According to rev-vdW-DF2, outward diffusion of F at the Co/Si-terminated CoSi2(110) surface (1.2 F atoms/nm², from its most stable site 2.15 to 4.3 Å deep to that up to 2.15 Å deep) (remark: not checked against measurements; not the effective barrier, as the route passes a lower minimum that would trap the atom) has a transition-state energy relative to the initial state, excluding zero-point energy of 0.63 eV.

At the r²SCAN ΔSCF level, a defect pair of Al at the Y position and Ge at the Y position in cubic yttrium sesquioxide (charge +1, on the Y site with 6 O at 2.28 Å and the Y site with 6 O at 2.25 to 2.33 Å, atom: Al with 5 O at 1.84 to 2.05 Å, part of the defect) (remark: such values missed their lab check, which had only other elements) shows an Al 2p core-level binding energy shift relative to substitutional Al on the Y site in charge state 0 of 0.20 eV, an Al 2p initial-state CLS vs. Al_Y (q = 0) of 0.27 eV and a core-hole screening contribution to the Al 2p binding-energy shift with respect to substitutional Al_Y with charge 0 of -0.07 eV.

According to RPBE//r²SCAN+rVV10, the removal of one surface atom as SiCl4(g) on H-terminated 4H-SiC(0001) (one H per top Si) with 6.1 H per nm² replaced by Cl (lateral cell area of 0.98 nm²) (remark: not checked against measurements; an upper bound; on the hexagonally stacked one of this polytype's two terraces) has an energy required for removal at the least strongly held site found, any ligands being taken from the surface of 6.85 eV.

According to r²SCAN molecular dynamics, the recoil ejection of AlCl from the surface of clean Al(111) surface after addition of 3.6 Cl/nm² (kick along the outward normal to the group fragment of 1 Al and 1 Cl as a whole with ligands that it shared with its neighbours, which has 8 Al-Al and 1 Cl-Al bonds to the surface and whose Al lies 3.55 Å below the highest atom, 0.83 nm² cell at 0 K, one trajectory after a recoil of 4.001 eV) has a magnetic moment within the fragment of 1 Al and 1 Cl's atomic spheres (at 159.52 fs) of 0.00 μB, a magnetic moment within the fragment of 1 Al and 1 Cl's atomic spheres (at 198.48 fs) of 0.00 μB, a magnetic moment within the fragment of 1 Al and 1 Cl's atomic spheres (at 245.23 fs) of 0.00 μB and a magnetic moment within the fragment of 1 Al and 1 Cl's atomic spheres (at 288.08 fs) of 0.00 μB.

According to HSE06 hybrid DFT, a defect pair of Sr at the Hf position and Ti at the Hf position in o-hafnium(IV) oxide (space group Pca21) (most stable configuration of each charge state) (remark: the pair may not be bound; not checked against measurements) has a relaxation volume ΔV_rel of the -3 charge state, Fermi energy at the valence band edge of 15.3 Å^3 and a relaxation volume at charge -3, Fermi level at the bottom of the conduction band of 11.1 Å^3.

At the r²SCAN+rVV10 on rev-vdW-DF2 geometries level, an ordered monolayer of the thiol C6H6S (R-SH → RS* + ½ H2, R = phenyl) on bare Ir(111) (remark: not checked against measurements; a thicker slab probably binds a little more strongly; a small difference, which magnifies errors) shows a ΔE_rxn per additional molecule for a coverage change from 3.93 to 4.49 nm⁻² (exothermic if negative) of -0.5 eV and a ΔE_rxn per additional molecule for a coverage change from 4.49 to 5.24 nm⁻² (exothermic if negative) of -1.1 eV.

At the r2SCAN meta-GGA level, a Ga atom (bonded to 4 O; 3.23 Å from the defect) at an O vacancy holding one H (charge -1; as H on metal; the missing O was bonded to 3 In and 1 Zn; nearest metals In at 1.8 Å, In at 2.1 Å, Zn at 2.2 Å, In at 2.3 Å and Ga at 3.2 Å) in amorphous 2:1:1 indium-gallium-zinc oxide (remark: such values missed their lab check; a learned potential made the glass; it may ionize in a larger cell; metals trap two of the electrons, and in HSE06 such forms are almost never as stable as charge +1) shows a quadrupole interaction constant C_Q of the ⁷¹Ga nucleus of 13.8 MHz and a quadrupolar asymmetry of 0.89.

According to r2SCAN meta-GGA, O bound to the Ta vacancy in tetragonal TiTaN2 (space group I41/amd) (O adjacent to 1 Ti, 2 Ta, 3 N (one Ti atom displaced from its lattice site into an Ta site)) (remark: the real crystal is probably full of vacancies, unlike this ideal one) has a closest O-Ti contact of 1.95 angstrom, a closest O-Ta contact of 2.00 angstrom, a closest O-N contact of 2.16 angstrom and an O offset from the closest perfect-lattice Ti position (a vacancy) of 1.20 angstrom.

According to HSE06 hybrid DFT, a Zn interstitial in rhombohedral lanthanum aluminium oxide (using elemental reference phases for the atomic chemical potentials) (remark: a lower state may be missing; not checked against measurements) has a formation energy ΔEf with the Fermi level at the center of the bandgap of 5.83 eV, a thermodynamically stable charge state at EF = E_VBM + Eg/2 of 2 e, a defect formation energy of the +2 charge state for EF at the valence band edge of 0.35 eV, a defect formation energy of the +1 charge state for EF at the valence band edge of 4.66 eV, a defect formation energy of the 0 charge state for EF at the valence band edge of 9.54 eV and a defect formation energy of the -1 charge state for EF at the valence band edge of 14.59 eV.

According to r²SCAN on r²SCAN+rVV10 geometries, a Cl atom (in Cl3W; bonded to W) of the adsorbed product of the step WCl4* → WCl3* + Cl* (earlier: WCl5 dissociates at its bond to Cl) on Rh(111) (clean surface) (adsorbate coverage of 1.01 per nm²) (remark: the product may have lower forms) has a ground-state partial charge on Cl from Bader analysis of -0.52 e, a QTAIM charge of Cl in the presence of the core hole, including the hole's charge of 0.02 e and an increase in the adsorbate's Bader electron population with the core hole (an overestimate of the charge transfer) of 0.89.

At the r²SCAN+rVV10 level, the reaction O-InMe2* + H2O → O-InMe(OH)* + CH4 (co-reactant's ligand exchange; following O-H* + InMe3 → O-InMe2* + CH4; the grafted In is bonded to one O and one OH of the surface) on hydroxylated α-Al2O3(0001), with 15.3 bridging OH per nm² (1.37 nm² cell) shows a vacuum-aligned highest occupied eigenvalue of the initial slab of -5.49 eV, a slab LUMO energy relative to vacuum before the reaction step of -0.92 eV and a surface-normal dipole of the simulation cell at the TS minus that of the surface before reaction (positive outwards) of -0.12 e Å.

At the r²SCAN+rVV10 level, Sr-doped polar orthorhombic (Pca2_1) HfO2 with Sr on 3.12% of cation sites, compensating vacancies on 1.56% and uncompensated vacancies on 1.56% of the O sites (zero external stress, one Hf31SrO62 SQS supercell, one domain, index 1 for the long axis and 3 for the polar axis, pointing along P relative to fluorite) shows an e33 (clamped-ion) of 0.57 C/m2, an internal-relaxation part of the piezoelectric stress coefficient e33 of -2.03 C/m2 and a clamped-ion elastic stiffness constant c33 of 435 GPa.